{"formula": "ZnGaInO4", "sg": "P2/m, no. 10", "case": "tin incorporated on the gallium sublattice next to a native oxygen interstitial, Ga and Zn ordered in rows, charge 0, spin 1/2, about C1 symmetry, nucleus: Ga with 5 O at 1.84 to 2.06 Å, 1.84 Å from the atom with the most spin", "xc": "DD-PBE0 on HSE06 geometries", "remark": "this charge is never the stable one", "CQ(⁶⁹Ga) [MHz]": 12.7, "integrated spin magnetization in the atom's Voronoi volume [electrons]": -0.002}
{"formula": "amorphous SiO2 with 4.1 OH per 100 Å² of surface", "case": "tricarbonyl(trimethylenemethane)ruthenium adsorbed on a full inhibitor layer of trimethoxy(propyl)silane (bound by Si(nPr)(OMe)3 + H* → SiC5H13O2* + CH4O; 2.8 per nm²), supercell area of 1.45 nm²", "xc": "transition-state theory on ωB97M-V//r²SCAN+rVV10", "remark": "not checked against measurements; one patch of a glass that a learned potential made; the slab has a lower form; with estimated vibrations", "log10 k_des (k_des in s⁻¹) for desorption of the intact molecule at 150 °C": 12.9}
{"formula": "a free-standing (110) film of 6 cation layers cut from tetragonal (P42/nmc) HfO2", "case": "indexed on a 3.6 × 3.6 × 5.2 Å cell, with 2 HF taken up on each face per 26 Å² cell", "xc": "LDA on r²SCAN+rVV10 geometries", "remark": "not checked against measurements", "polymorph energy of the bulk from which the slab was cut, measured from the monoclinic (P21/c) bulk [meV per cation]": 114.6}